crystal & symmetry & method & vt (polycrystal) [km s⁻¹] & ΘD (elastic) [K] \\
\hline
BaMo2WSe3 & P21/m & PET-MAD-S 1.6 (machine-learned potential) & 1.898 & 221.4 \\
ordered CdSi0.5Ge0.5P1.5As0.5 & P1, triclinic & r2SCAN & 2.913 & 342.2 \\
Co3NiCu2 & P-6m2, hexagonal & PBEsol & 2.906 & 441.0 \\
Ca2Zn2CuAl & Cmcm, orthorhombic & PET-MAD-S 1.6 (machine-learned potential) & 2.919 & 359.1 \\
ordered Mg0.5Cd0.5S0.75Se0.25 & Pmmm, orthorhombic & MACE-MPA-0 (machine-learned potential) & 2.807 & 341.6 \\
K4Ba4Hg4Bi3Sb & P-43m, cubic & SevenNet-l3i5 (machine-learned potential) & 0.993 & 98.25 \\
Fe5Pt4Pd & P4/mmm, tetragonal & PBEsol & 2.734 & 382.7 \\
K3Na3BiSb & Cm, monoclinic & PET-OMat-S (machine-learned potential) & 1.521 & 150.6 \\
ordered Cu4Si0.5Ge0.5 & P4/m, tetragonal & PET-OMAD-S (machine-learned potential) & 2.173 & 320.6 \\
TiV3In2 & Amm2, orthorhombic & HSE06 & 3.162 & 413.3 \\
La3Ag3Ga6AlIn2 & F222, orthorhombic & MACE-MPA-0 (machine-learned potential) & 2.289 & 271.3 \\
La4Zn4Si3Ge & Imm2 & r2SCAN & 3.211 & 372.7 \\